Computed values

ThFe4Ni8 (I4/mmm), transition: Curie; r2SCAN linear response, Monte Carlo; Curie point from linear-response theory 1284 K
Fe4Rh3Pd (Im-3m), transition: Curie; r2SCAN linear response, Monte Carlo; Curie point from linear-response theory 670 K
CoO (C2/m), transition: Curie; r2SCAN+U linear response, Monte Carlo; Curie point from linear-response theory 262 K